| Compound | Symmetry | Theory | Remark | n | n_max − n_min | observed |
|---|---|---|---|---|---|---|
| beryllium aluminium silicate | #192 | B3LYP | of the electrons alone, at long wavelengths | 1.54 | 0.00374 | refractive index 1.58 (beryl, at 589.3 nm, emerald), size of the birefringence 0.006 (beryl, at 589 nm, uniaxial negative) |